{"formula": "GaNa4I5", "sg": "#12", "case": "(010) surface, 9.1 Å thick film", "xc": "N12", "calculated minimum vertical band gap [eV]": 3.090}